DFT results

1. monoclinic magnesium tin antimonide MgSn2Sb2 (space group C2): DFT (r2SCAN) magnetic moment 0.0 μB per atom
2. SrBi5O9 (space group P1): hybrid DFT (HSE06) theoretical band gap 1.6 eV
3. monoclinic AlYB2O6 (space group C2/c): a fit to the RPA's screening (on r2SCAN's bands) inverse range of the screening 1.53 Å⁻¹
4. orthorhombic strontium bismuth oxide Sr2Bi2O7 (space group Imma): r2SCAN+rVV10 density 7.10 g/cm³, energy above competing phases -58 meV/atom, cohesive energy 4.57 eV/atom